Calculated properties

At the r²SCAN level, a (100)-oriented surface of Sn3NiY (Cmmm, #65) (spin-paired calculation) shows a surface formation energy of 0.8 J m-2.
At the r²SCAN level, a (331)-oriented surface of Co2MnAs (Fm-3m, #225) shows a surface formation energy of 1.7 J m-2.
At the r²SCAN level, a (010)-oriented surface of Pt8Sr2As (Amm2, #38) shows a surface formation energy of 1.3 J m-2.
At the r²SCAN level, a (110)-oriented surface of SnOs2Ti3O (Fd-3m, #227) shows a surface formation energy of 1.7 J m-2.